We ran PBEsol on r2SCAN+rVV10 geometries on a vacuum-separated ZrO2 (001) slab containing 6 cation planes and constructed from the non-centrosymmetric orthorhombic structure (space group Pca2_1) (polar axis c, 1×2 cell, with 2 × (OH⁻ added on the positive face and H⁺ added on the negative face), doped with 2 Sm for Zr and 1 O vacancy per 53 Å² cell, dopants in the middle layers) (remark: not checked against measurements; the doped film is only metastable; includes a rearrangement of a face) and found that its solution energy of Sm taking up bixbyite Sm2O3 and giving off monoclinic ZrO2 is -0.132 eV per Sm.